formula & space group & theory & result & observed \\
\hline
ScZn$_{2}$Te$_{4}$ & C2/m & r2SCAN+rVV10 & density ρ 5.57 g/cm^3; ΔE vs. competing phases 95 meV per atom; atomization energy per atom 3.24 eV per atom; density of states at the Fermi energy 0.06 per eV per atom & - \\
B$_{7}$AsO$_{12}$ & P2$_{1}$3 & r²SCAN & density ρ 1.79 g/cm^3; ΔE vs. competing phases 35 meV per atom; atomization energy per atom 6.36 eV per atom & - \\
Ga$_{16}$PtNi$_{7}$S$_{32}$ & C2/m & r2SCAN+U+rVV10 & density ρ 4.14 g/cm^3 & - \\
BeIr$_{5}$Mg$_{2}$B$_{2}$ & P4/mbm & r²SCAN & density ρ 14.15 g/cm^3; ΔE vs. competing phases -40 meV per atom; atomization energy per atom 6.08 eV per atom; density of states at the Fermi energy 0.35 per eV per atom & - \\
UCe$_{6}$O$_{12}$ & R-3 & r²SCAN & density ρ 7.04 g/cm^3; ΔE vs. competing phases -45 meV per atom; atomization energy per atom 7.11 eV per atom; density of states at the Fermi energy 0.92 per eV per atom & - \\
Fe$_{8}$Sr$_{3}$NaAs$_{8}$ & C2/m & r²SCAN & density ρ 5.59 g/cm^3; ΔE vs. competing phases 3 meV per atom; atomization energy per atom 3.89 eV per atom; density of states at the Fermi energy 0.35 per eV per atom & - \\
CdIn2GeN4 & Pc & r²SCAN & density ρ 6.81 g/cm^3; atomization energy per atom 3.70 eV per atom & - \\
Al4RhF15 & R32 & r²SCAN & density ρ 3.79 g/cm^3; ΔE vs. competing phases 12 meV per atom; atomization energy per atom 5.10 eV per atom & - \\
Nb12N13 & C2/m & r²SCAN & density ρ 7.88 g/cm^3; ΔE vs. competing phases -9 meV per atom; atomization energy per atom 6.90 eV per atom; density of states at the Fermi energy 0.19 per eV per atom & - \\
Y$_{6}$Ge$_{4}$SiTe & Pmmn & r²SCAN & density ρ 5.58 g/cm^3; ΔE vs. competing phases 48 meV per atom; atomization energy per atom 4.99 eV per atom; density of states at the Fermi energy 0.38 per eV per atom & - \\
Ni$_{5}$TaTe$_{2}$ & I4/mmm & r2SCAN+rVV10 & density ρ 9.08 g/cm^3; ΔE vs. competing phases 87 meV per atom; atomization energy per atom 4.93 eV per atom; density of states at the Fermi energy 0.61 per eV per atom & - \\
Sc$_{8}$K$_{2}$S$_{9}$ & P6$_{3}$/mmc & r2SCAN+rVV10 & density ρ 3.14 g/cm^3; ΔE vs. competing phases 23 meV per atom; atomization energy per atom 5.33 eV per atom; density of states at the Fermi energy 0.31 per eV per atom & - \\
HfNiSn & P42/mmc & r²SCAN & density ρ 10.34 g/cm^3; atomization energy per atom 5.22 eV per atom; density of states at the Fermi energy 0.116 per eV per atom & HfNiSn (AgAsMg type, F-43m): density 10.5 g/cm³ (powder, X-ray density) \\
Hf$_{2}$LiS$_{4}$ & Fd-3m & r2SCAN+rVV10 & density ρ 5.72 g/cm^3; ΔE vs. competing phases 9 meV per atom; atomization energy per atom 5.67 eV per atom; density of states at the Fermi energy 0.48 per eV per atom & - \\
Zn$_{5}$Ni$_{2}$La & Immm & r²SCAN & density ρ 7.45 g/cm^3; ΔE vs. competing phases 54 meV per atom; atomization energy per atom 2.86 eV per atom; density of states at the Fermi energy 0.52 per eV per atom & - \\
Ca$_{2}$LiI$_{2}$Cl$_{2}$F & P-1 & r2SCAN+rVV10 & density ρ 2.85 g/cm^3; atomization energy per atom 4.02 eV per atom & - \\
enargite-type copper selenophosphate & - & r²SCAN & density ρ 5.48 g/cm^3; ΔE vs. competing phases -18 meV per atom; atomization energy per atom 3.36 eV per atom & - \\
PdSiO$_{3}$ & R-3 & r²SCAN & density ρ 3.65 g/cm^3; ΔE vs. competing phases 128 meV per atom; atomization energy per atom 5.38 eV per atom & - \\
cubic perovskite lithium barium fluoride & - & r²SCAN & density ρ 5.29 g/cm^3; ΔE vs. competing phases -18 meV per atom; atomization energy per atom 5.05 eV per atom & density 5.24 g/cm³ (single crystal) \\
LiTaTeO6 & P42nm & r²SCAN & density ρ 6.81 g/cm^3; ΔE vs. competing phases -35 meV per atom; atomization energy per atom 5.31 eV per atom & - \\
ZnCuF$_{5}$ & P2$_{1}$/c & r2SCAN+U & density ρ 4.63 g/cm^3; ΔE vs. competing phases 38 meV per atom & - \\
In$_{9}$RbAs$_{8}$Te$_{2}$ & P-4m2 & r2SCAN+rVV10 & density ρ 5.48 g/cm^3; ΔE vs. competing phases 11 meV per atom; atomization energy per atom 3.16 eV per atom & - \\
WTa$_{3}$S$_{8}$ & Ama2 & r2SCAN+rVV10 & density ρ 6.99 g/cm^3; ΔE vs. competing phases 30 meV per atom; atomization energy per atom 5.94 eV per atom; density of states at the Fermi energy 0.23 per eV per atom & - \\
skippenite (Bi$_{2}$TeSe$_{2}$) & R-3m & r2SCAN+D4 & density ρ 7.48 g/cm^3; ΔE vs. competing phases 41 meV per atom & density 7.94 g/cm³ (skippenite, calculated from X-ray cell) \\
Sr3La4Ge13 & Cmcm & r²SCAN & density ρ 5.85 g/cm^3; ΔE vs. competing phases 40 meV per atom; atomization energy per atom 4.25 eV per atom; density of states at the Fermi energy 0.41 per eV per atom & - \\
Sn$_{3}$Co$_{22}$Pa$_{5}$ & P3m1 & r²SCAN & density ρ 10.89 g/cm^3; ΔE vs. competing phases 87 meV per atom; atomization energy per atom 4.94 eV per atom; density of states at the Fermi energy 0.67 per eV per atom & - \\
In$_{25}$Se$_{24}$ & C2/m & r2SCAN+rVV10 & density ρ 5.35 g/cm^3; ΔE vs. competing phases 35 meV per atom; atomization energy per atom 3.28 eV per atom; density of states at the Fermi energy 0.14 per eV per atom & - \\
Ce2AsO2 & P-3m1 & r²SCAN & density ρ 6.79 g/cm^3; ΔE vs. competing phases -6 meV per atom; atomization energy per atom 6.27 eV per atom; density of states at the Fermi energy 1.08 per eV per atom & - \\
Li2TbYTe4 & P2/m & r2SCAN+rVV10 & density ρ 5.62 g/cm^3; ΔE vs. competing phases 35 meV per atom & - \\
Rh$_{3}$KO$_{6}$ & P-6m2 & r²SCAN & density ρ 4.79 g/cm^3; ΔE vs. competing phases 75 meV per atom; atomization energy per atom 4.49 eV per atom; density of states at the Fermi energy 0.58 per eV per atom & - \\
alpha-gadolinium sesquisulfide & - & r²SCAN & density ρ 6.13 g/cm^3; ΔE vs. competing phases -36 meV per atom; atomization energy per atom 5.73 eV per atom & density 6.15 g/cm³ (orthorhombic) \\
Hf$_{3}$AsN$_{3}$ & R3m & r²SCAN & density ρ 11.01 g/cm^3; ΔE vs. competing phases 91 meV per atom; atomization energy per atom 6.80 eV per atom & - \\